Relaxed structures from a DFT study of Ru substituting for Si at the coincidence interface of Si-terminated CoSi2(111) with β-Si3N4(0001)

They can include metastable forms and reference structures, such as a clean host or a free molecule. Learned potentials proposed many of the starting structures, and made any amorphous part.

A periodic cell (Co20N32RuSi63), relaxed in r2SCAN with the first 26 atoms held:
116
Lattice="7.5171 0 0 -3.7586 6.51 0 3.7586 -2.17 27.2728" pbc="T T T"
Si 3.755 2.171 0.519
Si 0.167 2.176 0.615
Si -1.964 5.275 0.615
Si 1.785 5.571 0.615
Si 9.728 -1.459 23.218
Si 5.142 -1.187 23.218
Si 7.67 2.648 23.218
N -0.004 4.341 23.22
N 2.367 0.247 23.263
N 6.115 1.931 23.263
N 2.783 4.335 23.263
N 8.937 -1.884 24.659
N 5.17 -0.29 24.659
N 8.434 2.176 24.659
Si 2.268 1.125 24.775
Si 5.404 1.406 24.775
N 3.755 2.171 24.774
Si 3.593 3.982 24.775
Si 9.295 -1.256 26.278
Si 5.535 -0.913 26.278
Si 7.711 2.172 26.278
Si 3.755 2.171 26.638
Co 7.246 -2.151 27.038
Co 9.51 0.845 27.038
Co 5.784 1.308 27.038
Co -0.004 4.341 27.212
Si 3.703 0.016 2.107
Si 5.644 3.203 2.107
Si 1.917 3.289 2.107
Si 7.513 0 2.201
Co 0.046 2.176 2.873
Co 3.756 2.17 2.87
Co -1.903 5.38 2.875
Co 1.847 5.464 2.875
Si -0.003 4.341 3.638
Si 1.895 1.063 3.664
Si 5.647 1.113 3.664
Si 3.728 4.336 3.664
Si 0.001 2.164 5.18
Si 3.755 2.168 5.172
Si -1.89 5.421 5.18
Si 1.877 5.43 5.179
Co -0.004 4.338 5.932
Co 1.884 1.088 5.965
Co 5.627 1.088 5.965
Co 3.754 4.329 5.965
Si 3.75 0.002 6.73
Si 7.513 -0.001 6.705
Si 5.634 3.247 6.729
Si 1.88 3.256 6.73
Si 1.892 1.115 8.248
Si 5.598 1.081 8.248
Si -0.005 4.337 8.16
Si 3.775 4.309 8.248
Co 7.515 -0.001 8.993
Co 3.714 -0.011 9.072
Co 5.662 3.221 9.071
Co 1.89 3.294 9.071
Si 0.033 2.058 9.761
Si 3.755 2.168 9.794
Si -1.996 5.449 9.763
Si 1.957 5.509 9.765
Ru -0.004 4.338 10.592
Si 7.512 0 11.409
Si 3.576 0.051 11.431
Si 5.675 3.074 11.427
Si 2.009 3.381 11.43
Co 5.557 -0.834 12.12
Co 0.25 2.111 12.122
Co 3.754 2.169 12.063
Co 5.455 5.233 12.122
Si 1.902 0.894 12.954
Si 5.784 1.204 12.954
Si 3.576 4.411 12.954
Si 0.154 2.615 14.401
Si -1.577 5.064 14.401
Si 1.408 5.34 14.4
N 2.323 0.277 14.532
N 6.108 1.877 14.532
N -0.005 4.339 14.454
N 2.83 4.356 14.531
N 5.128 -0.251 15.912
N 0.97 2.19 15.912
N 3.754 2.17 15.948
N 5.163 4.571 15.912
Si 2.358 1.191 15.967
Si 5.299 1.45 15.967
Si 3.604 3.869 15.966
Si 5.13 -1.156 17.383
N 2.346 0.228 17.407
N 6.14 1.922 17.407
Si 0.185 2.641 17.383
N -0.005 4.34 17.408
N 2.776 4.361 17.407
Si 5.947 5.025 17.383
N 5.153 -0.219 18.851
Si 2.379 1.145 18.87
Si 5.33 1.492 18.87
N 0.986 2.153 18.851
N 3.754 2.17 18.876
Si 3.554 3.874 18.87
N 5.124 4.576 18.851
Si 9.697 -1.492 20.309
Si 5.128 -1.145 20.31
N 2.358 0.22 20.334
N 6.142 1.937 20.333
Si 7.713 2.639 20.309
N -0.004 4.34 20.316
N 2.763 4.355 20.334
N 5.159 -0.227 21.777
Si 2.375 1.158 21.793
Si 5.322 1.482 21.793
N 0.976 2.153 21.777
N 3.755 2.171 21.811
Si 3.567 3.872 21.793
N 5.129 4.586 21.777

A periodic cell (Co20N32RuSi63), relaxed in r2SCAN with the first 26 atoms held:
116
Lattice="7.5171 0 0 -3.7586 6.51 0 3.7586 -2.17 27.2728" pbc="T T T"
Si 3.755 2.171 0.519
Si 0.167 2.176 0.615
Si -1.964 5.275 0.615
Si 1.785 5.571 0.615
Si 9.728 -1.459 23.218
Si 5.142 -1.187 23.218
Si 7.67 2.648 23.218
N -0.004 4.341 23.22
N 2.367 0.247 23.263
N 6.115 1.931 23.263
N 2.783 4.335 23.263
N 8.937 -1.884 24.659
N 5.17 -0.29 24.659
N 8.434 2.176 24.659
Si 2.268 1.125 24.775
Si 5.404 1.406 24.775
N 3.755 2.171 24.774
Si 3.593 3.982 24.775
Si 9.295 -1.256 26.278
Si 5.535 -0.913 26.278
Si 7.711 2.172 26.278
Si 3.755 2.171 26.638
Co 7.246 -2.151 27.038
Co 9.51 0.845 27.038
Co 5.784 1.308 27.038
Co -0.004 4.341 27.212
Si 3.712 0.063 2.105
Si 5.654 3.245 2.108
Si 1.919 3.337 2.105
Si 7.521 0.052 2.2
Co 0.054 2.234 2.876
Co 3.762 2.222 2.867
Co -1.891 5.429 2.867
Co 1.852 5.516 2.874
Si 5.657 1.169 3.65
Si 1.902 1.119 3.654
Si 0.007 4.4 3.657
Si 3.736 4.396 3.651
Si 0.018 2.272 5.177
Si 3.759 2.267 5.166
Si -1.871 5.512 5.17
Si 1.887 5.526 5.176
Co 5.646 1.197 5.937
Co 3.777 4.444 5.946
Co 1.89 1.174 5.952
Co 0.007 4.452 5.972
Si 3.758 0.113 6.738
Si 7.534 0.106 6.724
Si 1.896 3.354 6.672
Si 5.651 3.368 6.73
Si 1.872 1.22 8.243
Si 5.626 1.201 8.154
Si 3.803 4.491 8.215
Si -0.025 4.508 8.251
Co 1.897 3.448 8.964
Co 5.666 3.387 9.042
Co 7.516 0.141 9.052
Co 3.742 0.172 9.104
Si 3.742 2.397 9.715
Si 0.108 2.367 9.785
Si -1.922 5.514 9.779
Si 1.875 5.524 9.768
Ru 5.732 1.233 10.626
Si 1.924 3.504 11.239
Si 3.54 -0.148 11.351
Si 7.579 -0.105 11.504
Co 3.477 2.069 11.957
Co 0.468 2.064 12.138
Co 5.468 4.979 12.133
Co 5.506 -0.882 12.159
Si -0.008 4.215 12.542
Si 3.517 4.189 12.949
Si 1.958 0.701 12.968
Si 5.394 1.315 12.972
Si 0.167 2.442 14.378
N 0.014 4.261 14.418
Si 5.859 4.93 14.43
Si 1.468 5.345 14.41
N 6.053 1.883 14.5
N 2.292 0.121 14.568
N 2.815 4.295 14.557
N 5.146 -0.284 15.924
N 0.943 2.079 15.909
N 3.717 2.086 15.942
Si 2.339 1.086 15.967
Si 5.286 1.422 15.962
Si 3.568 3.784 15.985
N 5.143 4.454 15.952
Si 5.128 -1.198 17.389
N 2.333 0.157 17.423
N 6.123 1.891 17.402
Si 0.177 2.585 17.375
N -0.003 4.289 17.369
N 2.76 4.301 17.422
Si 5.937 4.955 17.4
N 5.149 -0.255 18.848
N 0.976 2.112 18.844
Si 2.368 1.1 18.87
Si 5.321 1.457 18.869
N 3.742 2.126 18.873
Si 3.545 3.829 18.884
N 5.119 4.524 18.868
Si 9.694 -1.52 20.319
Si 5.126 -1.169 20.314
N 2.35 0.193 20.34
N 6.136 1.913 20.327
Si 7.708 2.613 20.304
N -0.007 4.316 20.304
N 2.758 4.328 20.34
N 5.157 -0.238 21.772
Si 2.371 1.146 21.793
Si 5.321 1.472 21.796
N 0.972 2.142 21.774
N 3.753 2.157 21.807
Si 3.565 3.858 21.802
N 5.128 4.568 21.784

A periodic cell (Co20N32RuSi63), relaxed in r2SCAN with the first 26 atoms held:
116
Lattice="7.5171 0 0 -3.7586 6.51 0 3.7586 -2.17 27.2728" pbc="T T T"
Si 3.755 2.171 0.519
Si 0.167 2.176 0.615
Si -1.964 5.275 0.615
Si 1.785 5.571 0.615
Si 9.728 -1.459 23.218
Si 5.142 -1.187 23.218
Si 7.67 2.648 23.218
N -0.004 4.341 23.22
N 2.367 0.247 23.263
N 6.115 1.931 23.263
N 2.783 4.335 23.263
N 8.937 -1.884 24.659
N 5.17 -0.29 24.659
N 8.434 2.176 24.659
Si 2.268 1.125 24.775
Si 5.404 1.406 24.775
N 3.755 2.171 24.774
Si 3.593 3.982 24.775
Si 9.295 -1.256 26.278
Si 5.535 -0.913 26.278
Si 7.711 2.172 26.278
Si 3.755 2.171 26.638
Co 7.246 -2.151 27.038
Co 9.51 0.845 27.038
Co 5.784 1.308 27.038
Co -0.004 4.341 27.212
Si 3.701 0.015 2.106
Si 5.644 3.202 2.107
Si 1.915 3.29 2.107
Si 7.512 -0.001 2.199
Co 0.046 2.182 2.871
Co 3.755 2.169 2.865
Co -1.9 5.376 2.872
Co 1.84 5.462 2.873
Si 1.891 1.061 3.655
Si 5.649 1.112 3.655
Si -0.004 4.341 3.653
Si 3.726 4.34 3.656
Si -0.002 2.169 5.18
Si 3.752 2.167 5.166
Si -1.887 5.418 5.181
Si 1.869 5.426 5.18
Co 1.871 1.082 5.944
Co 5.633 1.082 5.943
Co 3.752 4.339 5.944
Co -0.006 4.337 5.96
Si 3.749 0.004 6.713
Si 7.51 -0.002 6.748
Si 5.628 3.246 6.714
Si 1.88 3.253 6.714
Si 1.861 1.099 8.225
Si 5.626 1.062 8.224
Si -0.005 4.336 8.241
Si 3.776 4.342 8.226
Co 3.713 -0.009 9.034
Co 5.659 3.22 9.034
Co 1.891 3.291 9.034
Co 7.513 -0.002 9.074
Si 3.755 2.168 9.704
Si 0.04 2.169 9.805
Si -1.905 5.384 9.806
Si 1.853 5.46 9.805
Si 3.614 -0.005 11.31
Si 5.706 3.132 11.31
Si 1.944 3.376 11.31
Ru 7.513 -0.001 11.4
Co 3.754 2.167 11.944
Co 5.508 -0.877 12.158
Co 0.241 2.172 12.159
Co 5.515 5.209 12.159
Si -0.004 4.338 12.569
Si 1.995 0.945 12.902
Si 5.693 1.256 12.901
Si 3.574 4.303 12.902
Si 5.239 -1.135 14.423
Si 0.152 2.535 14.423
N -0.004 4.339 14.434
Si 5.873 5.106 14.424
N 2.327 0.292 14.526
N 6.094 1.871 14.524
N 2.843 4.343 14.525
N 5.14 -0.248 15.928
N 0.969 2.177 15.928
N 5.154 4.577 15.928
Si 2.366 1.188 15.968
Si 5.299 1.457 15.968
N 3.754 2.169 15.961
Si 3.599 3.863 15.969
Si 5.134 -1.158 17.394
N 2.352 0.228 17.411
N 6.138 1.926 17.41
Si 0.183 2.639 17.394
N -0.004 4.34 17.383
N 2.774 4.355 17.411
Si 5.947 5.028 17.394
N 5.152 -0.219 18.854
Si 2.381 1.145 18.875
Si 5.329 1.492 18.874
N 0.987 2.154 18.854
N 3.755 2.17 18.879
Si 3.554 3.872 18.875
N 5.125 4.575 18.855
Si 9.698 -1.492 20.314
Si 5.129 -1.146 20.314
N 2.358 0.22 20.335
N 6.142 1.936 20.335
Si 7.713 2.638 20.314
N -0.004 4.34 20.308
N 2.764 4.355 20.335
N 5.158 -0.227 21.776
Si 2.376 1.158 21.797
Si 5.322 1.483 21.797
N 0.977 2.154 21.776
N 3.755 2.171 21.808
Si 3.567 3.872 21.797
N 5.129 4.584 21.777

A periodic cell (Co20N32RuSi63), relaxed in r2SCAN with the first 26 atoms held:
116
Lattice="7.5171 0 0 -3.7586 6.51 0 3.7586 -2.17 27.2728" pbc="T T T"
Si 3.755 2.171 0.519
Si 0.167 2.176 0.615
Si -1.964 5.275 0.615
Si 1.785 5.571 0.615
Si 9.728 -1.459 23.218
Si 5.142 -1.187 23.218
Si 7.67 2.648 23.218
N -0.004 4.341 23.22
N 2.367 0.247 23.263
N 6.115 1.931 23.263
N 2.783 4.335 23.263
N 8.937 -1.884 24.659
N 5.17 -0.29 24.659
N 8.434 2.176 24.659
Si 2.268 1.125 24.775
Si 5.404 1.406 24.775
N 3.755 2.171 24.774
Si 3.593 3.982 24.775
Si 9.295 -1.256 26.278
Si 5.535 -0.913 26.278
Si 7.711 2.172 26.278
Si 3.755 2.171 26.638
Co 7.246 -2.151 27.038
Co 9.51 0.845 27.038
Co 5.784 1.308 27.038
Co -0.004 4.341 27.212
Si 3.726 0.023 2.104
Si 5.672 3.207 2.102
Si 1.943 3.294 2.1
Si 7.542 0.003 2.198
Co 0.077 2.183 2.864
Co 3.787 2.176 2.869
Co -1.872 5.385 2.871
Co 1.874 5.471 2.867
Si 5.684 1.121 3.649
Si 0.032 4.347 3.639
Si 1.927 1.071 3.652
Si 3.759 4.344 3.653
Si 0.059 2.182 5.168
Si 3.808 2.181 5.175
Si -1.833 5.43 5.177
Si 1.928 5.441 5.174
Co 1.929 1.096 5.94
Co 5.702 1.102 5.934
Co 0.054 4.349 5.931
Co 3.808 4.351 5.944
Si 3.816 0.017 6.678
Si 7.576 0.009 6.715
Si 1.936 3.269 6.706
Si 5.695 3.266 6.7
Si 1.943 1.118 8.233
Si 5.734 1.084 8.228
Si 0.08 4.348 8.227
Si 3.847 4.345 8.242
Co 3.845 0.023 8.957
Co 7.603 -0.006 9.035
Co 5.74 3.239 9.006
Co 1.966 3.304 9.02
Si 3.837 2.168 9.726
Si -1.764 5.444 9.683
Si 0.108 2.162 9.795
Si 1.938 5.486 9.807
Si 3.765 0.076 11.274
Si 5.74 3.168 11.275
Si 1.967 3.389 11.288
Si 7.551 -0.029 11.365
Co -1.834 5.347 11.91
Co 3.787 2.24 12.019
Co 0.227 2.135 12.12
Co 5.595 -0.906 12.177
Si 0.039 4.353 12.504
Si 2.034 0.961 12.86
Si 5.689 1.237 12.895
Ru 3.847 4.308 12.906
N -0.125 4.321 14.342
Si 0.097 2.505 14.39
Si 5.7 5.03 14.436
Si 1.41 5.355 14.441
N 2.232 0.231 14.48
N 6.049 1.822 14.526
N 2.744 4.342 14.593
N 5.046 -0.266 15.94
Si 2.307 1.146 15.933
N 3.689 2.139 15.949
N 0.918 2.162 15.901
Si 5.237 1.435 15.969
Si 3.531 3.84 15.991
N 5.096 4.539 15.991
Si 5.088 -1.178 17.405
N 2.301 0.211 17.4
N 6.096 1.9 17.402
Si 0.142 2.616 17.378
N -0.047 4.316 17.387
N 2.724 4.335 17.445
Si 5.907 5.01 17.417
N 0.953 2.138 18.843
N 5.115 -0.232 18.863
Si 2.349 1.135 18.86
Si 5.298 1.478 18.875
N 3.725 2.158 18.882
Si 3.524 3.861 18.89
N 5.096 4.561 18.88
Si 9.681 -1.497 20.322
Si 5.109 -1.154 20.322
N 2.34 0.214 20.331
N 6.123 1.927 20.331
Si 7.694 2.628 20.307
N -0.022 4.331 20.316
N 2.742 4.346 20.352
N 5.147 -0.228 21.781
Si 2.366 1.154 21.79
Si 5.313 1.48 21.798
N 0.965 2.148 21.773
N 3.747 2.167 21.813
Si 3.561 3.867 21.8
N 5.122 4.58 21.787

A periodic cell (Co20N32RuSi63), relaxed in r2SCAN with the first 26 atoms held:
116
Lattice="7.5171 0 0 -3.7586 6.51 0 3.7586 -2.17 27.2728" pbc="T T T"
Si 3.755 2.171 0.519
Si 0.167 2.176 0.615
Si -1.964 5.275 0.615
Si 1.785 5.571 0.615
Si 9.728 -1.459 23.218
Si 5.142 -1.187 23.218
Si 7.67 2.648 23.218
N -0.004 4.341 23.22
N 2.367 0.247 23.263
N 6.115 1.931 23.263
N 2.783 4.335 23.263
N 8.937 -1.884 24.659
N 5.17 -0.29 24.659
N 8.434 2.176 24.659
Si 2.268 1.125 24.775
Si 5.404 1.406 24.775
N 3.755 2.171 24.774
Si 3.593 3.982 24.775
Si 9.295 -1.256 26.278
Si 5.535 -0.913 26.278
Si 7.711 2.172 26.278
Si 3.755 2.171 26.638
Co 7.246 -2.151 27.038
Co 9.51 0.845 27.038
Co 5.784 1.308 27.038
Co -0.004 4.341 27.212
Si 3.698 0.011 2.102
Si 5.646 3.196 2.107
Si 1.919 3.286 2.104
Si 7.515 -0.007 2.196
Co 0.05 2.171 2.867
Co 3.757 2.164 2.873
Co -1.902 5.372 2.873
Co 1.844 5.459 2.865
Si 5.65 1.105 3.648
Si -0.002 4.333 3.635
Si 3.726 4.332 3.65
Si 1.895 1.055 3.657
Si 0.002 2.153 5.175
Si 3.752 2.155 5.183
Si -1.89 5.407 5.18
Si 1.871 5.416 5.167
Co 5.638 1.068 5.935
Co -0.005 4.321 5.924
Co 3.747 4.328 5.939
Co 1.874 1.072 5.953
Si 3.755 -0.02 6.695
Si 7.509 -0.016 6.726
Si 1.872 3.249 6.714
Si 5.632 3.237 6.713
Si 5.617 1.046 8.221
Si 1.853 1.092 8.238
Si -0.009 4.317 8.216
Si 3.765 4.335 8.221
Co 3.713 -0.039 8.994
Co 5.651 3.215 9.002
Co 1.883 3.288 9.038
Co 7.511 -0.01 9.053
Si 3.751 2.139 9.705
Si 0.026 2.152 9.823
Si -1.91 5.38 9.777
Si 1.867 5.465 9.814
Si 3.581 0.001 11.268
Ru 5.633 3.132 11.334
Si 1.937 3.341 11.308
Si 7.52 0.024 11.413
Co 3.71 2.123 11.962
Co 5.525 -0.864 12.135
Co 5.484 5.257 12.148
Co 0.211 2.164 12.171
Si -0.002 4.353 12.538
Si 1.979 0.945 12.9
Si 5.709 1.251 12.935
Si 3.568 4.285 12.895
Si 5.248 -1.122 14.41
Si 0.152 2.546 14.428
N -0.021 4.36 14.403
Si 5.861 5.153 14.42
N 2.327 0.326 14.538
N 2.842 4.336 14.521
N 6.107 1.861 14.552
N 5.139 -0.25 15.927
N 0.976 2.208 15.933
N 5.152 4.599 15.921
Si 2.37 1.211 15.978
Si 5.304 1.454 15.984
N 3.766 2.18 15.978
Si 3.602 3.871 15.969
Si 5.133 -1.155 17.394
N 2.348 0.241 17.413
N 6.144 1.925 17.421
Si 0.183 2.65 17.399
N -0.01 4.349 17.387
N 2.774 4.361 17.412
Si 5.943 5.042 17.391
N 5.15 -0.216 18.856
Si 2.381 1.153 18.879
Si 5.33 1.495 18.881
N 0.99 2.165 18.858
N 3.757 2.175 18.885
Si 3.555 3.877 18.875
N 5.124 4.583 18.852
Si 9.697 -1.488 20.313
Si 5.128 -1.143 20.315
N 2.357 0.223 20.337
N 6.144 1.938 20.339
Si 7.713 2.643 20.317
N -0.005 4.344 20.311
N 2.763 4.358 20.336
N 5.157 -0.225 21.778
Si 2.376 1.159 21.798
Si 5.321 1.484 21.799
N 0.978 2.156 21.778
N 3.755 2.172 21.81
Si 3.567 3.873 21.797
N 5.129 4.587 21.776

A slab (Co20N32RuSi63), relaxed in r2SCAN with the first 26 atoms held:
116
Lattice="7.5171 0 0 -3.7586 6.51 0 0 0 38.84" pbc="T T F"
Si 0.153 2.648 15.513
N -0.004 4.341 15.516
Si -1.548 5.051 15.513
Si 1.383 5.323 15.513
N 2.367 0.247 15.559
N 6.115 1.93 15.559
N 2.783 4.335 15.559
N 0.917 2.176 16.954
N -2.339 4.626 16.954
N 1.41 6.22 16.954
Si 2.268 1.125 17.071
Si 5.404 1.406 17.071
N 3.755 2.171 17.07
Si 3.593 3.981 17.071
Si 0.194 2.171 18.574
Si -1.982 5.254 18.574
Si 1.775 5.597 18.574
Si 3.755 2.171 18.934
Co 1.993 0.845 19.334
Co 5.784 1.308 19.334
Co 3.487 4.359 19.334
Co -0.004 4.341 19.508
Si 7.513 0.001 20.088
Si 3.926 0.006 20.184
Si 1.795 3.105 20.184
Si 5.544 3.401 20.184
N -0.004 4.341 6.497
N 2.316 0.265 6.725
N 6.125 1.878 6.725
N 2.824 4.37 6.725
Si -0.029 2.67 6.978
Si -1.438 5.198 6.978
Si 1.456 5.154 6.978
Si 2.369 1.163 8.145
Si 5.321 1.474 8.145
Si 3.575 3.875 8.145
N 3.755 2.171 8.187
N 1.012 2.252 8.244
N -2.32 4.505 8.244
N 1.297 6.265 8.244
N 2.315 0.241 9.673
N 6.146 1.888 9.673
Si 0.178 2.627 9.724
N -0.004 4.341 9.679
N 2.804 4.383 9.673
Si -1.579 5.04 9.724
Si 1.389 5.355 9.724
Si 2.382 1.146 11.144
Si 5.329 1.494 11.144
N 3.755 2.171 11.149
Si 3.554 3.872 11.144
N 0.992 2.162 11.165
N -2.388 4.568 11.165
N 1.386 6.292 11.165
N 2.36 0.224 12.619
N 6.138 1.936 12.619
Si 0.192 2.638 12.618
N -0.004 4.341 12.609
N 2.766 4.352 12.619
Si -1.576 5.023 12.618
Si 1.374 5.361 12.618
Si 2.376 1.156 14.087
Si 5.322 1.484 14.087
N 0.976 2.151 14.074
N 3.755 2.171 14.099
Si 3.566 3.872 14.087
N -2.389 4.587 14.074
N 1.402 6.284 14.074
Si 1.887 1.03 21.675
Si 5.676 1.129 21.672
Si 3.7 4.359 21.676
Si -0.004 4.342 21.767
Co 3.808 0.009 22.441
Co 7.512 0 22.445
Co 1.858 3.206 22.445
Co 5.6 3.301 22.446
Si -0.036 2.167 23.219
Si 3.756 2.17 23.224
Si 1.892 5.399 23.23
Si -1.869 5.454 23.23
Si 3.762 0.003 24.747
Si 1.871 3.249 24.754
Si 5.622 3.267 24.754
Si 3.752 6.509 24.754
Co -0.015 2.17 25.509
Co 3.752 2.163 25.526
Co -1.875 5.439 25.526
Co 1.87 5.424 25.526
Si 1.875 1.087 26.308
Si 5.626 1.079 26.307
Si -0.006 4.346 26.31
Si 3.756 4.343 26.275
Si -0.011 2.174 27.741
Si 3.751 2.144 27.81
Si -1.862 5.443 27.808
Si 1.849 5.439 27.808
Co 1.88 1.082 28.645
Co 5.619 1.079 28.645
Co 3.753 4.339 28.574
Co -0.008 4.351 28.646
Si 1.957 3.305 29.311
Si 5.545 3.303 29.311
Si 3.751 6.411 29.31
Si 3.75 0 29.469
Ru -0.008 2.171 30.184
Si 3.751 4.342 30.912
Si 1.97 1.032 31.005
Si 5.531 1.031 31.004
Si -0.008 4.455 31.003
Co 1.889 3.268 31.619
Co 5.613 3.268 31.619
Co 3.751 6.492 31.617
Co 3.75 0.001 31.989
Si 3.751 2.258 32.361
Si -1.963 5.386 32.358
Si 1.946 5.387 32.358

A slab (Co20N32RuSi63), relaxed in r2SCAN with the first 26 atoms held:
116
Lattice="7.5171 0 0 -3.7586 6.51 0 0 0 38.84" pbc="T T F"
Si 0.153 2.648 15.513
N -0.004 4.341 15.516
Si -1.548 5.051 15.513
Si 1.383 5.323 15.513
N 2.367 0.247 15.559
N 6.115 1.93 15.559
N 2.783 4.335 15.559
N 0.917 2.176 16.954
N -2.339 4.626 16.954
N 1.41 6.22 16.954
Si 2.268 1.125 17.071
Si 5.404 1.406 17.071
N 3.755 2.171 17.07
Si 3.593 3.981 17.071
Si 0.194 2.171 18.574
Si -1.982 5.254 18.574
Si 1.775 5.597 18.574
Si 3.755 2.171 18.934
Co 1.993 0.845 19.334
Co 5.784 1.308 19.334
Co 3.487 4.359 19.334
Co -0.004 4.341 19.508
Si 7.513 0.001 20.088
Si 3.926 0.006 20.184
Si 1.795 3.105 20.184
Si 5.544 3.401 20.184
N -0.004 4.341 6.495
N 2.316 0.265 6.723
N 6.125 1.879 6.723
N 2.823 4.371 6.723
Si -0.029 2.671 6.976
Si -1.438 5.199 6.977
Si 1.456 5.155 6.976
Si 2.369 1.163 8.142
Si 5.32 1.475 8.142
Si 3.575 3.876 8.143
N 3.755 2.171 8.182
N 1.012 2.252 8.243
N -2.321 4.506 8.243
N 1.298 6.266 8.243
N 2.317 0.242 9.671
N 6.145 1.891 9.671
Si 0.178 2.628 9.723
N -0.004 4.341 9.677
N 2.803 4.381 9.671
Si -1.579 5.041 9.723
Si 1.39 5.356 9.723
Si 2.382 1.146 11.142
Si 5.329 1.495 11.142
N 3.755 2.171 11.146
Si 3.553 3.872 11.142
N 0.99 2.16 11.163
N -2.39 4.571 11.163
N 1.388 6.293 11.163
N 2.362 0.224 12.618
N 6.137 1.938 12.618
Si 0.192 2.638 12.617
N -0.004 4.341 12.607
N 2.765 4.351 12.618
Si -1.577 5.024 12.617
Si 1.374 5.362 12.617
Si 2.377 1.156 14.086
Si 5.322 1.485 14.086
N 0.975 2.151 14.074
N 3.755 2.171 14.099
Si 3.565 3.872 14.086
N -2.39 4.588 14.074
N 1.403 6.284 14.074
Si 1.887 1.033 21.67
Si 5.676 1.13 21.674
Si 3.7 4.361 21.674
Si -0.006 4.347 21.767
Co 3.806 0.015 22.446
Co 7.513 0.005 22.443
Co 1.854 3.208 22.442
Co 5.6 3.302 22.444
Si -0.037 2.172 23.226
Si 3.755 2.176 23.22
Si 1.892 5.402 23.219
Si -1.871 5.456 23.227
Si -0.002 0.007 24.748
Si 3.76 0.007 24.749
Si 1.869 3.247 24.748
Si 5.626 3.267 24.753
Co -0.018 2.178 25.526
Co 3.756 2.179 25.528
Co -1.881 5.432 25.527
Co 1.879 5.425 25.507
Si 1.871 1.094 26.281
Si 5.632 1.067 26.288
Si 0.015 4.359 26.29
Si 3.737 4.36 26.288
Si 0.005 2.168 27.814
Si 3.737 2.169 27.818
Si 1.875 5.431 27.835
Si -1.885 5.451 27.813
Co 1.872 1.093 28.588
Co 5.63 1.1 28.602
Co -0.012 4.344 28.602
Co 3.76 4.344 28.604
Si 3.76 0.001 29.37
Si 7.501 0.002 29.371
Ru -1.884 3.264 29.402
Si 1.873 3.272 29.373
Si 1.872 1.09 30.881
Si 5.63 1.073 30.934
Si 0.008 4.355 30.936
Si 3.736 4.355 30.935
Co -0.002 0.012 31.666
Co 3.745 0.011 31.665
Co 1.872 3.256 31.668
Co 5.631 3.261 31.696
Si -0.012 2.184 32.354
Si 3.756 2.184 32.352
Si -1.887 5.432 32.352
Si 1.872 5.438 32.364

A slab (Co20N32RuSi63), relaxed in r2SCAN with the first 26 atoms held:
116
Lattice="7.5171 0 0 -3.7586 6.51 0 0 0 38.84" pbc="T T F"
Si 0.153 2.648 15.513
N -0.004 4.341 15.516
Si -1.548 5.051 15.513
Si 1.383 5.323 15.513
N 2.367 0.247 15.559
N 6.115 1.93 15.559
N 2.783 4.335 15.559
N 0.917 2.176 16.954
N -2.339 4.626 16.954
N 1.41 6.22 16.954
Si 2.268 1.125 17.071
Si 5.404 1.406 17.071
N 3.755 2.171 17.07
Si 3.593 3.981 17.071
Si 0.194 2.171 18.574
Si -1.982 5.254 18.574
Si 1.775 5.597 18.574
Si 3.755 2.171 18.934
Co 1.993 0.845 19.334
Co 5.784 1.308 19.334
Co 3.487 4.359 19.334
Co -0.004 4.341 19.508
Si 7.513 0.001 20.088
Si 3.926 0.006 20.184
Si 1.795 3.105 20.184
Si 5.544 3.401 20.184
N -0.004 4.341 6.497
N 2.316 0.265 6.725
N 6.125 1.878 6.725
N 2.823 4.37 6.725
Si -0.029 2.67 6.978
Si -1.438 5.198 6.979
Si 1.456 5.154 6.979
Si 2.369 1.163 8.145
Si 5.32 1.474 8.145
Si 3.575 3.875 8.145
N 3.755 2.171 8.187
N 1.012 2.252 8.245
N -2.321 4.505 8.245
N 1.297 6.265 8.245
N 2.315 0.242 9.673
N 6.146 1.888 9.673
Si 0.178 2.627 9.724
N -0.004 4.341 9.679
N 2.804 4.383 9.673
Si -1.579 5.04 9.724
Si 1.389 5.355 9.724
Si 2.382 1.146 11.144
Si 5.329 1.494 11.144
N 3.755 2.171 11.149
Si 3.554 3.872 11.144
N 0.991 2.162 11.165
N -2.388 4.569 11.165
N 1.386 6.292 11.165
N 2.36 0.224 12.619
N 6.138 1.936 12.619
Si 0.191 2.638 12.618
N -0.004 4.341 12.609
N 2.766 4.352 12.619
Si -1.576 5.023 12.618
Si 1.374 5.361 12.618
Si 2.376 1.156 14.087
Si 5.322 1.484 14.087
N 0.976 2.151 14.074
N 3.755 2.171 14.099
Si 3.566 3.872 14.087
N -2.389 4.587 14.074
N 1.403 6.284 14.074
Si 1.892 1.029 21.669
Si 5.682 1.119 21.672
Si 3.698 4.362 21.668
Si 0.008 4.347 21.765
Co 5.606 3.298 22.425
Co 0.006 0.003 22.458
Co 3.808 0.013 22.46
Co 1.86 3.203 22.456
Si -0.025 2.163 23.232
Si 3.755 2.17 23.227
Si 1.898 5.401 23.234
Si -1.865 5.456 23.235
Si -1.882 3.262 24.651
Si 0.026 0.009 24.752
Si 3.752 0.011 24.755
Si 1.881 3.219 24.754
Co 1.887 5.416 25.538
Co -0.005 2.171 25.55
Co 3.767 2.172 25.552
Co -1.869 5.423 25.552
Si 5.643 0.976 26.266
Si 1.881 1.086 26.327
Si 0.094 4.389 26.267
Si 3.678 4.393 26.27
Ru -1.876 3.249 27.059
Si 0.08 2.128 27.916
Si 3.685 2.13 27.92
Si 1.884 5.425 27.898
Si -1.876 5.509 27.913
Co 5.641 1.103 28.645
Co -0.012 4.329 28.642
Co 3.778 4.331 28.645
Co 1.883 1.081 28.668
Si 1.883 3.263 29.431
Si 0.014 6.501 29.428
Si 3.753 6.502 29.43
Si 5.641 1 30.917
Si 1.882 1.082 30.945
Si 0.076 4.38 30.915
Si 3.69 4.38 30.916
Co -1.876 3.252 31.043
Co 1.882 3.263 31.737
Co 0.011 6.504 31.734
Co 3.754 6.505 31.736
Si -0.082 2.218 32.157
Si 3.846 2.218 32.157
Si -1.876 5.327 32.156
Si 1.882 5.425 32.414
